{"compound": "beta-AlAgO2", "system": "Co_{Al} defect, substitution level 1/8", "method": "HSE06", "substitution energy [eV]": 4.94}
{"compound": "strontium silicide SrSi2", "space_group": "R-3m, #166", "system": "Eu_{Sr} defect, substitution level 1/8", "method": "PET-OMat-S (machine-learned potential)", "substitution energy [eV]": -0.23}
{"compound": "AgCuIn2Te4", "space_group": "I-42m", "system": "Cd substituting for Ag, 1 in 4", "method": "GGA-PBEsol", "substitution energy [eV]": -0.04}
{"compound": "beta-TaLi3O4", "system": "Se_{O} defect (site 4 of 4), substitution level 1/16", "method": "HSE06", "remark": "doubtful: it includes the strain energy of another functional's geometry", "substitution energy [eV]": 4.75}